DFT results

Formula, Space group, Case, Theory, Result
rhombohedral Pd5Sn, "R32, no. 155", "(10-10)-oriented surface, slab thickness = 4.2 Å", HSE06, density of states within about 0.2 eV of the Fermi level 0.338 states/eV per atom
tetragonal HfTiGe, "P4/nmm, no. 129", "Hf-site Zr (Zr_Hf), sublattice concentration 1/8", r²SCAN+SOC, substitution energy -0.2 eV
Cd3Zn4O7, R3m, "neutral Zn-on-Cd antisite (site 1 of 3), 42-atom cell", AM05, calculated gap between filled and empty levels 0.067 eV
tetragonal Sc2Ti2Sn2N, "I4/mmm, no. 139", "(001)-oriented surface, slab thickness = 22.1 Å", WC, surface energy 0.8 J/m²